Calculated properties

a-In-Zn-O (cation ratio In:Zn = 1:5), O atom (bonded to 4 Zn; 3.17 Å from the defect) at an O vacancy holding one H (charge -1; as H on metal; the missing O was bonded to 4 Zn; nearest metals Zn at 1.7 Å, Zn at 1.8 Å, Zn at 1.9 Å, Zn at 2.1 Å and Zn at 3.2 Å) by HSE06 on r2SCAN geometries (remark: such values missed their lab check; a learned potential made the glass; it may ionize in a larger cell; metals trap two of the electrons, and in HSE06 such forms are almost never as stable as charge +1; the sign means little, as η is near 1) -> oxygen-17 quadrupolar coupling C_Q -1.53 MHz